First-principles data

scheelite-type lutetium vanadate in I4_1/a, No. 88, platinum incorporated on the vanadium sublattice, 1 out of 4 by HISS (remark: doubtful) -> theoretical maximum bandgap in the neighbourhood of the Fermi energy 1.965 eV; vs measured: undoped LuVO4 (I41/amd): band gap = 3.8 eV (single crystal)
Ba8AuAg3 intermetallic in R-3m, No. 166, neutral antisite gold on the silver sublattice, 24 atoms/cell by AM05 -> D(E) averaged from about 0.4 eV below to about 0.4 eV above EF 0.679 states/eV per atom
barium niobium tin oxide (Ba3Nb2SnO9) in P-3m1, No. 164 by WC (remark: doubtful: it includes the strain energy of another functional's geometry) -> mixing energy relative to BaSnO3 and BaNbO3 in the Pm-3m structure 39.57 meV/atom
Co5Ni intermetallic in P-62m, No. 189, neutral cobalt vacancy (next to 10 Co and 2 Ni), 36-atom host supercell, Ni-rich regime by r2SCAN (remark: doubtful: it includes the strain energy of another functional's geometry) -> formation energy 1.71 eV
calcium aluminum selenide (CaAl2Se4), thin film exposing the (100) face, ~7 Å thick, indexed on the ordered crystal's axes by LDA -> electron affinity χ 3.48 eV
Rh5In7 in I4mm by r2SCAN -> D(E) averaged from about 0.4 eV below to about 0.4 eV above EF 0.556 states/eV per atom
Ca2Au3Bi intermetallic in P6/mmm, No. 191, zirconium incorporated on the calcium sublattice (next to 12 Au and 2 Ca), 1 out of 12 by PBEsol (remark: doubtful) -> energy of substitution 0.57 eV
Ru2Ni3Cu2 intermetallic in R-3m, No. 166 by r2SCAN -> D(E) averaged from about 0.4 eV below to about 0.4 eV above EF 1.020 states/eV per atom, DOS spin polarization near EF -40.54 %, largest single-site spin moment (m_max) 0.826 μ_B
ordered Pd4Ga3Sn0.5Ge0.5 in R3, No. 146 by MACE-MPA-0 (machine-learned potential) -> elastic modulus C44 43.91 GPa, highest Γ-point phonon frequency of the simulation cell 197.9 cm^-1, mixing energy relative to Pd4Ga3Ge and Pd4Ga3Sn in the R3 structure 0.597 meV/atom, Voigt-Reuss-Hill Poisson ratio ν_VRH 0.324, aggregate compressional wave velocity VP 4.156 km s⁻¹, shear sound speed (polycrystalline) 2.121 km s⁻¹
Hf5TiC3N3 in P3m1, No. 156 by r2SCAN+rVV10+SOC -> D(E) averaged from about 0.4 eV below to about 0.4 eV above EF 0.242 states/eV per atom
B19 WIr(110) surface, film thickness 5.9 Å by vdW-DF-C09 -> D(E) averaged from about 0.2 eV below to about 0.2 eV above EF 0.928 states/eV per atom
CoRh4 intermetallic in I4/m, No. 87 by PBEsol -> D(E) averaged from about 0.4 eV below to about 0.4 eV above EF 1.407 states/eV per atom, DOS spin polarization near EF -2.08 %, largest single-site spin moment (m_max) 1.575 μ_B
La5Ag2Zn intermetallic in I4/mcm, No. 140, neutral lanthanum vacancy (14-fold site), 32-atom supercell, referenced to the pure elements by r2SCAN -> formation energy 1.34 eV
Co5Pt6Cu in Cmmm, (010) surface, 17.1 Å film by PBEsol -> net spin moment 0.99 Bohr magnetons per atom
Li3NbO4 in I4/mmm, (100) surface, 4.1 Å film by HSE06 -> theoretical minimum direct band gap 5.386 eV
Pt8PdAl2 intermetallic in C2/m, No. 12, (001) surface, film thickness 5.9 Å by r2SCAN -> surface energy 1.86 J/m2